Relaxed structures from a DFT study of these cases:
- an N dangling bond (backed by three Ga) with S in place of the N near the interface of SiO2 on the polar faces of GaN
- an N dangling bond (backed by three Ga) near the interface of SiO2 on the polar faces of GaN

They can include metastable forms and reference structures, such as a clean host or a free molecule. Learned potentials proposed many of the starting structures, and made any amorphous part.

A periodic cell (Ga79H5N74O73SSi33, charge +2), relaxed in r2SCAN:
265
Lattice="11.4786 0 0 -0.4415 11.4701 0 0.483 -0.349 25.1699" pbc="T T T"
S 4.154 2.651 0.341
N 2.28 8.851 0.396
N 8.479 7.241 0.504
N 4.612 11.061 0.544
N 5.422 8.037 0.625
N 9.368 4.203 0.685
N 3.262 5.805 0.659
N 0.132 6.458 0.676
N 1.803 0.365 0.794
N 7.241 1.935 0.848
N 0.949 3.45 0.794
N 6.316 5.013 0.768
N 10.661 9.537 0.845
N 7.712 10.372 0.834
N 10.303 1.18 0.883
Ga 1.869 7.095 1.241
Ga 4.066 9.32 1.198
Ga 3.64 0.638 1.316
Ga 8.09 5.502 1.333
Ga 10.269 7.718 1.267
Ga 7.204 8.578 1.331
Ga 6.748 0.126 1.367
Ga 9.011 2.439 1.448
Ga 2.598 4.172 1.352
Ga 11.095 4.746 1.369
Ga 5.001 6.276 1.406
Ga 0.972 10.016 1.351
Ga 0.552 1.674 1.48
Ga 6.058 3.274 1.477
Ga 9.438 10.889 1.507
N 3.665 0.882 3.244
N 2.785 3.966 3.241
N 1.903 7.038 3.214
N 10.258 7.762 3.24
N 4.088 9.314 3.186
N 6.745 0.131 3.313
N 11.156 4.718 3.304
N 8.078 5.505 3.275
N 4.992 6.274 3.311
N 7.19 8.54 3.267
N 1.019 10.051 3.284
N 0.585 1.667 3.388
N 8.956 2.445 3.379
N 5.873 3.208 3.353
N 9.415 10.846 3.416
Ga 4.093 2.671 3.938
Ga 3.223 5.772 3.933
Ga 0.126 6.518 3.916
Ga 5.419 8.067 3.942
Ga 2.353 8.804 3.938
Ga 4.547 11.076 3.945
Ga 1.899 0.365 3.965
Ga 10.288 1.166 4.035
Ga 7.194 1.901 4
Ga 1.005 3.456 3.974
Ga 9.389 4.238 3.989
Ga 6.322 5.012 3.988
Ga 8.514 7.277 3.963
Ga 10.733 9.532 3.965
Ga 7.631 10.325 3.978
N 1.899 0.375 5.898
N 7.171 1.917 5.92
N 4.081 2.687 5.879
N 1.011 3.456 5.891
N 9.378 4.242 5.916
N 6.307 4.997 5.911
N 3.231 5.748 5.86
N 0.132 6.516 5.868
N 8.506 7.279 5.904
N 5.427 8.051 5.89
N 2.355 8.819 5.881
N 10.747 9.552 5.9
N 7.632 10.324 5.918
N 4.542 11.089 5.891
N 10.289 1.162 5.963
Ga 3.654 0.893 6.548
Ga 8.939 2.448 6.547
Ga 2.759 3.982 6.548
Ga 11.16 4.724 6.537
Ga 1.912 7.028 6.507
Ga 6.752 0.129 6.571
Ga 0.6 1.668 6.569
Ga 5.855 3.212 6.552
Ga 8.058 5.507 6.605
Ga 4.985 6.269 6.574
Ga 10.275 7.786 6.554
Ga 7.189 8.549 6.588
Ga 4.113 9.311 6.579
Ga 1.018 10.073 6.581
Ga 9.414 10.816 6.559
N 1.936 7.035 8.422
N 6.764 0.133 8.516
N 3.648 0.898 8.488
N 0.611 1.662 8.511
N 8.921 2.446 8.462
N 5.843 3.221 8.487
N 2.725 3.999 8.477
N 11.149 4.704 8.467
N 4.992 6.266 8.525
N 10.267 7.789 8.492
N 7.199 8.552 8.538
N 4.131 9.312 8.536
N 1.02 10.085 8.545
N 9.435 10.803 8.495
N 8.036 5.502 8.554
Ga 10.271 1.167 9.024
Ga 0.166 6.511 9.008
Ga 7.163 1.941 9.141
Ga 4.053 2.72 9.072
Ga 9.378 4.213 9.138
Ga 2.341 8.786 9.145
Ga 4.546 11.127 9.136
Ga 1.913 0.391 9.233
Ga 0.983 3.45 9.196
Ga 6.266 4.976 9.246
Ga 3.219 5.762 9.181
Ga 8.514 7.279 9.214
Ga 5.461 8.022 9.218
Ga 10.751 9.536 9.22
Ga 7.675 10.337 9.183
N 10.235 1.179 10.895
N 3.99 2.754 10.95
N 0.231 6.515 10.866
N 7.125 1.951 11.082
N 9.361 4.202 11.07
N 3.231 5.757 11.097
N 2.378 8.791 11.084
N 7.741 10.364 11.124
N 4.536 11.147 11.111
N 0.905 3.423 11.209
N 6.22 4.949 11.249
N 8.511 7.268 11.182
N 5.486 8.046 11.229
N 10.794 9.481 11.249
N 1.933 0.403 11.277
Ga 4.129 9.336 11.498
Ga 11.111 4.838 11.613
Ga 6.802 0.157 11.719
Ga 0.434 1.564 11.718
Ga 8.924 2.412 11.674
Ga 5.722 3.115 11.74
Ga 10.355 7.586 11.683
Ga 9.54 10.903 11.692
Ga 3.752 1.045 11.755
Ga 2.722 3.995 11.803
Ga 8.02 5.446 11.778
Ga 1.9 6.993 11.79
Ga 7.272 8.615 11.906
Ga 1.102 10.029 11.914
Ga 4.917 6.26 11.965
O 10.634 6.048 13.054
O 10.963 0.326 13.189
O 4.883 2.049 13.214
H 2.733 3.942 13.327
H 1.693 6.93 13.299
O 8.936 1.984 13.433
O 6.634 -0.166 13.457
O 8.187 5.316 13.566
O 1.513 9.781 13.648
O 7.393 8.939 13.698
O 4.812 6.353 13.786
Si 9.612 5.582 14.249
Si 9.826 0.928 14.263
Si 7.066 10.36 14.423
Si 4.97 2.436 14.822
O 8.499 11.121 14.756
O 6.078 3.641 14.873
O 3.208 8.092 14.893
Si 2.412 9.5 14.941
O 10.15 4.244 14.951
O 3.551 10.665 14.995
Si 3.96 6.678 15.123
O 3.525 2.93 15.349
O 9.646 6.828 15.284
O 2.837 5.504 15.357
O 10.596 1.683 15.467
O 0.997 3.516 15.69
O 6.102 10.255 15.741
O 5.446 1.218 15.76
Si 10.909 3.211 15.932
Si 2.506 4.035 15.951
Si 4.742 11.103 16.007
O 7.404 5.826 16.051
Si 6.798 4.303 16.17
O 1.534 9.545 16.285
Si 8.542 6.943 16.447
O 4.828 6.8 16.531
O 7.914 3.274 16.715
O 8.184 8.517 16.655
O 10.494 9.867 16.856
O 5.641 4.446 17.306
O 10.37 3.364 17.47
O 2.627 4.107 17.547
Si 0.493 9.581 17.485
Si 9.013 9.646 17.484
O 4.219 10.858 17.528
O 8.109 10.974 17.689
Si 5.306 5.947 17.847
O 9.146 6.489 17.884
Si 8.845 3.203 18.049
O 0.537 8.164 18.294
O 0.917 10.778 18.517
O 6.631 6.436 18.698
O 8.62 1.821 18.844
Si 2.782 4.896 18.926
O 4.095 5.845 18.912
Si 8.021 0.333 18.993
O 9.363 9.181 19.01
Si 4.891 -0.125 19.051
O 8.38 4.364 19.095
Si 8.163 5.971 19.065
O 6.429 0.331 19.151
O 1.506 5.837 19.244
O 4.006 1.204 19.387
Si 1.012 7.331 19.595
Si 1.158 -0.105 20.011
O 2.949 3.708 20.008
O 1.541 1.466 20.147
O 4.05 10.115 20.072
Si 3.02 2.132 20.273
O 2.247 8.129 20.282
Si 9.412 10.098 20.348
O 8.132 11.074 20.346
O 8.621 6.598 20.488
O 10.681 11.09 20.474
O 11.252 7.161 20.647
Si 2.847 9.465 20.953
O 1.697 10.602 21.06
Si 9.794 7.38 21.279
O 9.464 8.955 21.483
O 3.621 2.126 21.808
O 5.612 0.277 22.248
O 3.198 9.081 22.522
Si 4.478 1.233 22.774
O 9.745 6.8 22.84
O 5.73 8.98 23.285
O 1.256 7.439 23.379
O 5.073 4.438 23.509
O 8.476 4.494 23.542
O 11.151 4.464 23.513
O 9.69 2.215 23.637
O 2.432 4.877 23.565
O 7.022 6.579 23.633
O 3.555 0.299 23.704
O 1.069 1.127 23.707
O 4.346 6.873 23.685
Si 2.21 8.645 23.747
Ga 5.615 10.715 23.695
O 7.785 -0.213 23.82
O 8.258 8.653 23.817
O 9.895 10.639 23.806
Ga 0.847 5.761 23.891
Si 8.622 7.107 23.942
O 1.235 9.958 23.889
Si 9.827 3.754 24.037
Ga 6.771 4.665 24.008
Si 3.86 5.354 24.031
Si 5.743 7.616 24.031
Ga 10.79 0.889 24.078
O 5.309 2.026 24.067
Si 2.074 0.011 24.211
Si 8.434 10.184 24.242
H 1.424 3.049 24.941
H 7.77 1.549 24.994
H 11.122 9.321 25

A periodic cell (Ga79H5N74O73SSi33, charge +3, net moment 1 μB), relaxed in r2SCAN:
265
Lattice="11.4786 0 0 -0.4415 11.4701 0 0.483 -0.349 25.1699" pbc="T T T"
S 4.16 2.651 0.335
N 2.283 8.848 0.398
N 8.483 7.24 0.505
N 4.618 11.06 0.544
N 5.425 8.037 0.626
N 9.373 4.203 0.685
N 3.266 5.804 0.662
N 0.136 6.458 0.679
N 1.81 0.366 0.794
N 7.247 1.935 0.847
N 0.954 3.451 0.795
N 6.32 5.014 0.77
N 10.666 9.537 0.847
N 7.717 10.373 0.836
N 10.309 1.18 0.883
Ga 1.874 7.094 1.242
Ga 4.071 9.32 1.197
Ga 3.647 0.64 1.313
Ga 8.095 5.501 1.332
Ga 10.274 7.718 1.266
Ga 7.208 8.579 1.329
Ga 6.754 0.128 1.364
Ga 9.016 2.439 1.445
Ga 2.602 4.172 1.352
Ga 11.099 4.745 1.369
Ga 5.005 6.276 1.406
Ga 0.977 10.017 1.35
Ga 0.557 1.675 1.478
Ga 6.063 3.273 1.475
Ga 9.444 10.89 1.506
N 3.672 0.886 3.243
N 2.791 3.97 3.243
N 1.909 7.041 3.217
N 10.264 7.765 3.242
N 4.094 9.317 3.188
N 6.752 0.135 3.313
N 11.163 4.721 3.307
N 8.085 5.508 3.277
N 4.998 6.277 3.313
N 7.196 8.543 3.268
N 1.025 10.054 3.286
N 0.591 1.671 3.387
N 8.963 2.449 3.379
N 5.879 3.211 3.353
N 9.422 10.849 3.417
Ga 4.1 2.675 3.933
Ga 3.228 5.775 3.93
Ga 0.133 6.521 3.913
Ga 5.426 8.071 3.938
Ga 2.359 8.807 3.934
Ga 4.553 11.08 3.939
Ga 1.905 0.369 3.958
Ga 10.295 1.171 4.029
Ga 7.201 1.905 3.994
Ga 1.011 3.46 3.971
Ga 9.396 4.241 3.986
Ga 6.329 5.015 3.983
Ga 8.521 7.28 3.96
Ga 10.739 9.536 3.96
Ga 7.637 10.328 3.972
N 1.906 0.383 5.895
N 7.18 1.925 5.918
N 4.089 2.695 5.879
N 1.018 3.464 5.892
N 9.387 4.248 5.918
N 6.316 5.003 5.911
N 3.237 5.756 5.863
N 0.141 6.522 5.872
N 8.515 7.284 5.905
N 5.436 8.056 5.891
N 2.363 8.825 5.883
N 10.753 9.558 5.9
N 7.64 10.33 5.915
N 4.551 11.097 5.89
N 10.296 1.169 5.962
Ga 3.662 0.901 6.536
Ga 8.947 2.455 6.541
Ga 5.864 3.217 6.544
Ga 2.766 3.988 6.539
Ga 11.168 4.731 6.533
Ga 1.919 7.035 6.504
Ga 10.284 7.791 6.547
Ga 9.421 10.823 6.55
Ga 6.763 0.136 6.56
Ga 0.606 1.676 6.559
Ga 8.067 5.513 6.598
Ga 4.993 6.274 6.564
Ga 7.2 8.556 6.579
Ga 4.122 9.319 6.568
Ga 1.024 10.082 6.569
N 1.946 7.047 8.431
N 6.777 0.143 8.509
N 3.655 0.91 8.482
N 0.618 1.674 8.509
N 8.93 2.456 8.462
N 5.854 3.228 8.485
N 2.733 4.009 8.476
N 11.16 4.717 8.473
N 5 6.272 8.525
N 10.279 7.796 8.495
N 7.213 8.56 8.536
N 4.143 9.323 8.536
N 1.027 10.098 8.541
N 9.443 10.814 8.492
N 8.046 5.509 8.555
Ga 10.279 1.177 9.017
Ga 0.175 6.522 9.004
Ga 7.175 1.948 9.133
Ga 4.064 2.731 9.058
Ga 9.388 4.22 9.133
Ga 2.35 8.808 9.125
Ga 4.56 11.144 9.115
Ga 1.92 0.405 9.215
Ga 0.991 3.459 9.187
Ga 6.279 4.982 9.233
Ga 3.229 5.768 9.166
Ga 8.526 7.285 9.204
Ga 5.475 8.029 9.196
Ga 10.755 9.548 9.203
Ga 7.683 10.347 9.175
N 10.244 1.192 10.891
N 4.001 2.769 10.939
N 0.242 6.528 10.881
N 7.136 1.958 11.083
N 9.375 4.211 11.072
N 3.241 5.764 11.106
N 2.392 8.833 11.087
N 7.75 10.372 11.123
N 4.553 11.168 11.093
N 0.917 3.435 11.209
N 8.527 7.271 11.179
N 5.499 8.054 11.219
N 10.799 9.495 11.242
N 1.94 0.42 11.275
N 6.231 4.959 11.253
Ga 4.161 9.362 11.46
Ga 11.121 4.842 11.62
Ga 6.813 0.165 11.723
Ga 3.761 1.056 11.727
Ga 0.44 1.581 11.711
Ga 8.933 2.42 11.672
Ga 5.732 3.119 11.723
Ga 1.915 7.023 11.738
Ga 10.36 7.607 11.679
Ga 9.545 10.918 11.682
Ga 2.73 3.99 11.797
Ga 8.036 5.452 11.772
Ga 4.938 6.277 11.93
Ga 7.29 8.619 11.892
Ga 1.092 10.06 11.883
O 10.683 6.05 13.082
O 10.979 0.341 13.187
O 4.876 2.023 13.2
H 2.764 3.934 13.323
O 8.924 1.969 13.429
O 6.179 11.246 13.451
O 8.21 5.311 13.56
O 7.407 8.898 13.692
O 1.439 9.784 13.659
O 4.78 6.438 13.778
H 2.292 7.501 14.007
Si 9.823 0.918 14.254
Si 9.631 5.574 14.252
Si 7.087 10.322 14.409
O 8.511 11.093 14.724
Si 4.954 2.38 14.808
O 2.836 7.876 14.779
O 6.031 3.615 14.878
O 10.158 4.232 14.954
Si 2.303 9.541 14.958
O 3.641 10.417 14.99
Si 3.958 6.549 15.137
O 2.859 5.381 15.324
O 9.64 6.812 15.296
O 3.499 2.825 15.368
O 10.555 1.661 15.488
O 5.411 1.128 15.71
O 0.975 3.452 15.719
O 6.15 10.209 15.751
Si 10.874 3.185 15.951
Si 2.489 3.929 15.975
O 7.349 5.853 16.022
Si 4.777 11.019 16.014
Si 6.758 4.321 16.155
O 1.535 9.563 16.338
Si 8.517 6.94 16.439
O 4.728 6.869 16.534
O 7.862 3.3 16.725
O 8.177 8.517 16.654
O 10.486 9.858 16.842
O 5.565 4.501 17.251
O 10.321 3.364 17.479
Si 0.454 9.577 17.53
Si 9.002 9.65 17.483
O 4.207 10.812 17.516
O 2.619 4.088 17.556
O 8.102 10.98 17.681
Si 5.26 5.98 17.853
O 9.103 6.469 17.875
Si 8.795 3.211 18.06
O 0.524 8.143 18.288
O 0.876 10.774 18.546
O 6.59 6.459 18.681
O 8.569 1.825 18.84
Si 2.753 4.883 18.939
O 4.048 5.864 18.904
Si 4.865 -0.149 19.045
Si 7.996 0.327 18.988
O 9.374 9.199 19.006
O 6.403 0.308 19.126
O 8.318 4.369 19.104
Si 8.122 5.978 19.068
O 1.472 5.817 19.242
O 3.979 1.184 19.359
Si 0.985 7.314 19.605
Si 1.135 -0.104 20.047
O 2.95 3.697 20.01
O 4.021 10.096 20.062
O 1.533 1.463 20.166
Si 3.019 2.117 20.277
O 2.22 8.116 20.282
O 8.107 11.07 20.338
Si 9.394 10.105 20.358
O 8.58 6.614 20.48
O 10.656 11.104 20.506
O 11.216 7.152 20.637
Si 2.827 9.448 20.961
O 1.678 10.588 21.073
Si 9.764 7.378 21.281
O 9.439 8.953 21.48
O 3.644 2.113 21.794
O 5.619 0.264 22.243
O 3.193 9.065 22.52
Si 4.492 1.224 22.773
O 9.726 6.792 22.832
O 5.729 8.975 23.281
O 1.25 7.436 23.381
O 5.074 4.434 23.51
O 8.476 4.488 23.542
O 11.149 4.468 23.509
O 9.696 2.213 23.636
O 2.434 4.873 23.566
O 7.02 6.576 23.636
O 3.559 0.294 23.698
O 1.075 1.123 23.703
O 4.346 6.869 23.687
Ga 5.624 10.709 23.696
O 7.792 -0.215 23.82
Si 2.209 8.638 23.754
O 8.258 8.651 23.821
O 9.901 10.636 23.805
Ga 0.85 5.757 23.896
Si 8.617 7.105 23.947
O 1.24 9.956 23.892
Si 9.829 3.753 24.035
Ga 6.772 4.661 24.01
Si 3.862 5.351 24.033
Si 5.742 7.614 24.032
Ga 10.795 0.887 24.078
O 5.32 2.02 24.063
Si 2.079 0.01 24.211
Si 8.44 10.183 24.245
H 1.43 3.05 24.941
H 7.776 1.55 24.993
H 11.126 9.321 25.002

A periodic cell (Ga79H5N74O73SSi33, charge +4), relaxed in r2SCAN:
265
Lattice="11.4786 0 0 -0.4415 11.4701 0 0.483 -0.349 25.1699" pbc="T T T"
S 4.161 2.65 0.34
N 2.286 8.849 0.406
N 8.485 7.237 0.513
N 4.617 11.06 0.548
N 5.428 8.036 0.632
N 9.375 4.201 0.702
N 3.268 5.806 0.671
N 0.138 6.457 0.688
N 1.81 0.365 0.802
N 0.956 3.449 0.805
N 6.321 5.013 0.779
N 7.718 10.37 0.845
N 10.309 1.178 0.895
N 7.247 1.934 0.858
N 10.667 9.534 0.856
Ga 1.875 7.094 1.239
Ga 4.072 9.32 1.192
Ga 3.647 0.639 1.309
Ga 2.607 4.17 1.348
Ga 8.096 5.5 1.333
Ga 10.274 7.715 1.264
Ga 7.21 8.575 1.326
Ga 0.98 10.015 1.347
Ga 6.753 0.124 1.358
Ga 9.017 2.436 1.448
Ga 11.103 4.744 1.369
Ga 5.007 6.276 1.406
Ga 0.558 1.672 1.479
Ga 6.061 3.273 1.476
Ga 9.444 10.887 1.507
N 2.792 3.967 3.25
N 1.909 7.037 3.228
N 4.095 9.313 3.196
N 6.752 0.131 3.319
N 3.672 0.882 3.25
N 11.165 4.718 3.318
N 8.085 5.504 3.288
N 4.998 6.274 3.322
N 10.265 7.762 3.252
N 7.197 8.539 3.276
N 1.025 10.05 3.294
N 0.592 1.667 3.397
N 8.963 2.444 3.39
N 5.879 3.207 3.361
N 9.423 10.844 3.426
Ga 4.099 2.67 3.93
Ga 3.229 5.77 3.928
Ga 0.135 6.518 3.911
Ga 5.425 8.068 3.936
Ga 2.36 8.803 3.933
Ga 4.553 11.076 3.936
Ga 1.907 0.364 3.957
Ga 10.296 1.166 4.028
Ga 7.2 1.899 3.993
Ga 1.015 3.456 3.969
Ga 9.397 4.237 3.985
Ga 6.329 5.011 3.981
Ga 8.521 7.277 3.959
Ga 10.741 9.531 3.96
Ga 7.637 10.324 3.969
N 1.905 0.378 5.904
N 7.178 1.919 5.925
N 4.087 2.69 5.887
N 1.019 3.46 5.903
N 9.387 4.245 5.927
N 6.314 4.999 5.919
N 3.237 5.751 5.874
N 0.139 6.519 5.883
N 8.514 7.281 5.915
N 5.434 8.053 5.9
N 2.361 8.821 5.894
N 10.753 9.554 5.91
N 7.638 10.326 5.922
N 4.548 11.092 5.897
N 10.296 1.164 5.97
Ga 3.66 0.895 6.539
Ga 8.944 2.45 6.539
Ga 5.862 3.212 6.541
Ga 2.77 3.982 6.54
Ga 11.169 4.727 6.53
Ga 1.919 7.032 6.502
Ga 10.282 7.789 6.549
Ga 6.758 0.131 6.561
Ga 0.605 1.67 6.561
Ga 8.065 5.51 6.598
Ga 4.993 6.272 6.565
Ga 7.195 8.554 6.582
Ga 4.119 9.317 6.572
Ga 1.023 10.079 6.577
Ga 9.417 10.819 6.551
N 1.94 7.041 8.44
N 6.77 0.135 8.518
N 3.651 0.903 8.492
N 0.615 1.668 8.517
N 8.925 2.451 8.465
N 5.846 3.223 8.488
N 2.727 4.004 8.493
N 11.156 4.71 8.48
N 4.996 6.269 8.534
N 10.273 7.794 8.506
N 7.205 8.556 8.544
N 4.137 9.316 8.544
N 9.441 10.806 8.5
N 8.041 5.507 8.56
N 1.025 10.091 8.556
Ga 10.278 1.168 9.023
Ga 0.171 6.513 9.005
Ga 7.17 1.941 9.134
Ga 4.065 2.714 9.066
Ga 9.383 4.213 9.136
Ga 2.349 8.799 9.143
Ga 4.552 11.131 9.132
Ga 1.917 0.398 9.237
Ga 0.986 3.446 9.195
Ga 6.274 4.974 9.24
Ga 3.229 5.763 9.166
Ga 8.52 7.282 9.214
Ga 5.467 8.028 9.217
Ga 10.756 9.545 9.224
Ga 7.681 10.34 9.182
N 10.232 1.192 10.896
N 0.231 6.533 10.877
N 3.981 2.772 10.952
N 7.124 1.959 11.079
N 9.367 4.209 11.073
N 3.226 5.778 11.116
N 2.385 8.812 11.097
N 7.742 10.369 11.13
N 4.536 11.163 11.108
N 0.895 3.435 11.234
N 6.222 4.953 11.247
N 8.516 7.276 11.184
N 5.488 8.056 11.232
N 1.931 0.421 11.285
N 10.794 9.494 11.256
Ga 4.141 9.359 11.515
Ga 11.103 4.857 11.637
Ga 6.797 0.17 11.725
Ga 0.421 1.564 11.748
Ga 8.918 2.42 11.682
Ga 10.35 7.612 11.706
Ga 9.533 10.918 11.703
Ga 3.75 1.054 11.767
Ga 5.724 3.124 11.752
Ga 2.721 4.003 11.78
Ga 8.018 5.462 11.783
Ga 1.901 7.029 11.759
Ga 7.269 8.623 11.916
Ga 1.092 10.056 11.929
Ga 4.94 6.281 11.969
O 10.647 6.072 13.067
O 10.967 0.349 13.188
O 4.894 2.041 13.2
H 2.721 3.993 13.322
H 1.664 6.97 13.291
O 8.917 1.973 13.431
O 6.178 11.26 13.447
O 8.204 5.313 13.558
O 7.376 8.924 13.706
O 1.486 9.786 13.656
O 4.824 6.35 13.781
Si 9.816 0.932 14.274
Si 9.619 5.59 14.268
Si 7.063 10.346 14.443
O 8.499 11.107 14.73
Si 4.971 2.433 14.819
O 3.165 8.064 14.82
O 6.075 3.639 14.861
O 10.166 4.24 14.93
Si 2.394 9.493 14.944
O 3.557 10.63 14.986
Si 3.943 6.667 15.105
O 3.509 2.932 15.297
O 2.809 5.484 15.268
O 9.644 6.835 15.29
O 10.575 1.684 15.476
O 5.425 1.207 15.747
O 0.99 3.494 15.686
O 6.098 10.258 15.751
Si 10.898 3.21 15.943
Si 2.492 4.026 15.929
O 7.392 5.84 16.024
Si 4.727 11.093 16.021
Si 6.794 4.313 16.163
O 1.537 9.514 16.291
O 4.779 6.789 16.518
Si 8.53 6.951 16.452
O 8.18 8.528 16.643
O 7.912 3.288 16.703
O 10.499 9.856 16.849
O 5.625 4.456 17.284
O 10.357 3.381 17.47
O 2.647 4.162 17.508
Si 0.49 9.567 17.498
Si 9.018 9.648 17.487
O 4.195 10.849 17.528
O 8.121 10.981 17.676
Si 5.293 5.949 17.849
O 9.132 6.488 17.88
Si 8.829 3.21 18.052
O 0.532 8.15 18.295
O 0.92 10.768 18.517
O 6.621 6.448 18.675
O 8.606 1.825 18.831
Si 2.775 4.902 18.925
O 4.088 5.855 18.915
Si 8.02 0.331 18.984
O 9.361 9.178 19.009
Si 4.887 -0.14 19.057
O 6.427 0.313 19.125
O 8.354 4.369 19.09
Si 8.15 5.977 19.068
O 1.495 5.829 19.245
O 4.008 1.191 19.39
Si 1.004 7.324 19.604
Si 1.158 -0.114 20.014
O 2.948 3.691 19.969
O 1.54 1.458 20.145
O 4.052 10.099 20.072
Si 3.02 2.12 20.271
O 2.243 8.119 20.286
Si 9.408 10.097 20.35
O 8.13 11.076 20.337
O 8.606 6.603 20.487
O 10.681 11.081 20.472
O 11.241 7.156 20.649
Si 2.847 9.454 20.955
O 1.699 10.595 21.061
Si 9.785 7.38 21.282
O 9.451 8.954 21.485
O 3.621 2.134 21.805
O 5.613 0.284 22.243
O 3.2 9.075 22.525
Si 4.479 1.239 22.77
O 9.744 6.795 22.841
O 5.733 8.979 23.29
O 1.253 7.439 23.392
O 5.075 4.434 23.522
O 11.16 4.454 23.53
O 8.486 4.508 23.566
O 2.435 4.872 23.58
O 7.023 6.575 23.639
O 3.559 0.308 23.709
O 1.071 1.131 23.721
O 9.68 2.211 23.661
O 4.347 6.873 23.695
Si 2.213 8.644 23.748
Ga 5.621 10.716 23.68
O 7.79 -0.216 23.834
O 8.259 8.645 23.833
O 9.901 10.633 23.821
Ga 0.85 5.758 23.89
Si 8.624 7.097 23.944
O 1.242 9.958 23.901
Si 9.832 3.752 24.048
Ga 6.774 4.663 24.011
Si 3.864 5.354 24.036
Si 5.747 7.615 24.032
Ga 10.79 0.886 24.078
O 5.316 2.026 24.069
Si 2.079 0.014 24.213
Si 8.438 10.178 24.248
H 7.779 1.551 25.004
H 1.429 3.047 24.951
H 11.125 9.319 25.01
